Calculated properties

crystal, symmetry, case, theory, remark, result, experiment
magnesium diiodide (MgI2), "P3m1, no. 156", "2D sheet, 4-layer slab", HSEsol, -, calculated Eg^dir 4.755 eV, -
paraguanajuatite (bismuth triselenide), -, "Sb on the Se site (Sb_Se) (3-fold site), site fraction 1/21", HSE06+D3(BJ), -, calculated largest gap near EF 0.480 eV; calculated highest occupied to lowest unoccupied eigenvalue gap 0.000 eV, "undoped Bi2Se3 (rhombohedral, R-3m): band gap 0.3 eV (single crystal)"
PdIrLa4Te2, "P2/m, no. 10", "neutral vacancy on the Ir sublattice (V_Ir), pure-element reservoirs, 32-atom supercell", r²SCAN, -, ΔEf 1.99 eV, -
Pt2NiGe4, R-3m, -, HSE06, -, calculated electronic band gap 0.00 eV, -
Au3V(100), "P4/nmm, no. 129", 7.8-Å-thick slab, r²SCAN, -, WF 4.66 eV, -
magnesium germanium diphosphide (MgGeP2), "I-42d, no. 122", "Hf on the Mg site (Hf_Mg), site fraction 1/8", r2SCAN+D3(BJ), doubtful, total spin moment per cell 1.93 Bohr magnetons; max. atomic spin moment ms 0.510 Bohr magnetons, -
Ba2OsH6, Fm-3m, "(111) surface, 9.2 Å film", r²SCAN, -, conduction band minimum below the vacuum level 0.66 eV, -
RhEuSi3, "I4mm, no. 107", "neutral vacancy on the Si sublattice (V_Si) (5-fold site), supercell of 25 atoms", GGA-PBEsol, -, "avg. 1NN radial relaxation around the defect (+ outward, − inward) 0.079 Å; max. displacement of host atoms 0.129 Å", -
Al9YCa2, "R-3m, no. 166", "neutral Ca on the Al site (Ca_Al) (site 2 of 3), supercell of 48 atoms", MS0, -, electronic DOS in a window of about ±0.4 eV centered on the Fermi energy 0.385 states/eV per atom, -
Y2H2BrI3, "P3m1, no. 156", "neutral vacancy on the H sublattice (V_H) (site 1 of 2), pure-element reservoirs, 32-atom supercell", r2SCAN-L, doubtful: it includes the strain energy of another functional's geometry, ΔEf 1.03 eV, -
tetradymite-type Sb2SeTe2, -, "As on the Se site (As_Se), site fraction 1/13", r2SCAN+D3(BJ)+SOC, doubtful: it includes the strain energy of another functional's geometry, substitution energy 1.02 eV, -
chlorothiodithiazyl chloride (N2S3Cl2), -, "Br on the S site (Br_S) (site 3 of 3) in a sheet, site fraction 1/15", r²SCAN, -, cell parameter a 5.497 Å; b lattice parameter 6.438 Å; thickness excluding van der Waals radii 3.447 Å; average distance from the dopant site to its nearest neighbor 1.914 Å; per-atom area change ΔA/A0 0.435 %, -
Si3Te4, "C2/m, no. 12", -, LDA, doubtful: it includes the strain energy of another functional's geometry, E_f 0.09 eV/atom, -
Mo3TaC4, "Pm-3m, no. 221", -, r²SCAN, -, E_f -0.10 eV/atom, -
MnPt3O6, Cmmm, "neutral O vacancy (3-fold site), 30-atom cell, from the pure elements", GGA-PBEsol, not the ground state, ΔEf 2.17 eV, -
PdRuSb, "F-43m, no. 216", -, LDA, -, electronic DOS in a window of about ±0.4 eV centered on the Fermi energy 0.607 states/eV per atom, -